formula & case & functional & remark & oxygen-17 quadrupolar coupling C_Q [MHz] \\
\hline
amorphous InGaZnO$_{4}$ & O atom (bonded to 1 In, 1 Ga and 2 Zn; 3.43 Å from the defect) at an O vacancy holding one H (charge +1; as H on metal; the missing O was bonded to 1 Ga and 3 Zn; nearest metals Zn at 1.8 Å, Zn at 1.9 Å, Zn at 2.6 Å, Ga at 3.0 Å and In at 3.4 Å) & LAK on r2SCAN geometries & such values missed their lab check; a learned potential made the glass; the sign means little, as η is near 1 & 1.76 \\